DFT results

With DFT-LDA, we obtain for an isolated sheet of B2CTe (R3m, #160) (layer count 2) (remark: doubtful) a WF of 4.65 eV.
With MACE-MPA-0+D3(BJ) (machine-learned potential), we obtain for CaSn3Se2S2 (P4/mmm, #123) an average volume per atom of 25.3 A^3/atom.
Calculations on the Nb5V2 (100) surface (C2/m, #12) (t_film = 13.9 Å) with PET-OMat-S (machine-learned potential) yield a surface energy σ of 2.06 J m-2.
With DFT (PBE), we obtain for AgCuAs2S2 (Pmn21) an electronic density of states near the Fermi level (within about 0.4 eV) of 0.097 states/eV per atom.
Calculations on Sb2Se3 (Pnma) with PBE+D3(BJ) yield a computed Eg (direct) of 0.835 eV. Measurements on it find a smallest direct gap of 1.17 eV (orthorhombic, 298 K).
With PBE0, we obtain for Pb6S5Se (P-3m1, #164) a computed widest DOS gap near the Fermi level EF of 1.591 eV and a computed HOMO-LUMO energy gap ΔEHL of 1.591 eV.
With r2SCAN meta-GGA, we obtain for the ferroelectric sodium nitrite (010) surface (t_film = 13.7 Å) (remark: doubtful: it includes the strain energy of another functional's geometry) a surface energy σ of 0.40 J m-2.
Calculations on the WMoN (110) surface (I41md, #109) (t_film = 4.5 Å) with DFT (PBE) yield a surface energy σ of 2.86 J m-2.
Calculations on a Mo_W center in potassium tungstate (P-1, #2) (site fraction 1/4) with LAK yield a computed widest DOS gap near the Fermi level EF of 4.963 eV and a computed HOMO-LUMO energy gap ΔEHL of 4.963 eV.
With PBE+D3(BJ), we obtain for the lithium fluoride (001) surface (Fm-3m, #225) (t_film = 5.9 Å) an ionization potential (IP) of 7.78 eV. In experiments on LiF (Fm-3m), the ionisation energy is 12 eV (approximate value, top of F 2p valence band).
Calculations on a P_S center in ordered InTe0.25Se0.5S0.25 (P3m1, #156) (site fraction 1/4) with HSE06 hybrid DFT (remark: doubtful) yield a total spin moment per cell of 0.500 μ_B and a largest local magnetic moment (spin contribution) of 0.149 μ_B.
With PET-OMat-S (machine-learned potential), we obtain for In substituting for Si (site 3 of 4) in SnSi4C5 (R3m) (1 in 16) a substitution energy E_sub of 3.50 eV.
Calculations on the AgPS3 (110) surface (C2/m, #12) (t_film = 5.7 Å) with vdW-DF-cx yield an electron affinity χ of 3.96 eV.
Calculations on the Al3PSb2 (100) surface (Imm2, #44) (t_film = 8.4 Å) with DFT (PBEsol) yield an ionization potential (IP) of 5.17 eV.
With HSE06@PBE, we obtain for the cubic rubidium selenide (111) surface (t_film = 9.2 Å) an electron affinity χ of 1.15 eV.
With DFT (PBEsol), we obtain for BaMoAsPO8 (Cm, #8) a magnetic moment per atom of 0.17 μ_B/atom.
Calculations on the (001) surface of TaNi3 (Pmmn) (13.5 Å film) with SevenNet-l3i5 (machine-learned potential) yield a surface energy σ of 2.25 J m-2.
Calculations on an As_Te center (next to 3 Bi) in Ge2SbBiTe5 (P3m1, #156) (As doping level: 20%) with DFT (PBE) yield a computed HOMO-LUMO energy gap ΔEHL of 0.000 eV.
Calculations on a (001)-oriented slab of tungsten (thickness of about 8 Å, with substitution of the outermost W by Ag) with DFT (PBEsol) yield a mean nearest-neighbour distance of 2.578 angstrom, a thickness d from the bottommost to the topmost atom of 7.938 angstrom and a distance from a substituted site to the nearest host atom in the film of 2.615 angstrom.
With HSE06@PBE, we obtain for the B1 sodium fluoride (001) surface (t_film = 7.0 Å) an ionization potential (IP) of 8.60 eV.
With PBE0, we obtain for Sc3InAlGaN6 (Cm, #8) a computed energy band gap of 3.16 eV.
Calculations on a (101)-oriented slab of zinc thiogallate (around 9 Å in thickness, indices relative to the ordered structure's axes, outermost S exchanged for Te) with SCAN yield an ionization potential (IP) of 5.70 eV.
With r2SCAN meta-GGA, we obtain for a neutral Ge vacancy (next to 4 Ge) in Si3Ge5 (P-43m) (32-atom cell) an average displacement of first-nearest-neighbor atoms away from the defect site of -0.134 angstrom and a largest host-atom relaxation distance of 0.134 angstrom.
With PBE+D3(BJ), we obtain for a sheet of NbMoSe4 (Pmma) (4 layers) (remark: doubtful: the cell may not be fully relaxed) a WF of 5.54 eV.
With optB88-vdW, we obtain for the (11-20) surface of Al2AsSb (R3m) (12.6 Å film) an ionization potential (IP) of 5.20 eV.
Calculations on 1T-platinum disulfide with r²SCAN+D3(BJ) yield a computed energy band gap of 0.76 eV. Experimentally, it has a band gap of 0.95 eV.
Calculations on HfTaSi (Pnma, #62) with DFT (PBEsol) yield an E_f of -0.74 eV per atom.
With GFN1-xTB (tight binding), we obtain for Si6GeC5 (C2) (remark: doubtful: it relaxed to a cell whose proportions differ from the given one's by over 8%) an average volume per atom of 13.1 A^3/atom.
Calculations on an isolated sheet of MoSeTe (Cm, #8) (1-layer) with r2SCAN meta-GGA (remark: doubtful) yield an ionization potential (IP) of 4.93 eV.
Calculations on a Mn_W center in ordered W0.5Mo0.5Si2 (P4/mmm, #123) (site fraction 1/4) with DFT (PBE) yield an electronic density of states near the Fermi level (within about 0.4 eV) of 0.166 states/eV per atom, a spin polarization P close to the Fermi level of 10.58 %, a total spin moment per cell of 0.663 μ_B and a largest local magnetic moment (spin contribution) of 0.752 μ_B.
Calculations on the hexagonal tungsten mononitride (11-20) surface (P-6m2, #187) (t_film = 8.5 Å) with DFT (PBEsol) yield a WF of 4.56 eV. As measured, WN (phase not stated) has a work function of 5 eV (capacitor top electrode material).
With DFT (PBE), we obtain for a Sn_Hf center (site 1 of 2) in ordered Hf0.5Zr0.5N (P4/nmm, #129) (Sn doping level: 25%) an electronic density of states near the Fermi level (within about 0.4 eV) of 0.276 states/eV per atom.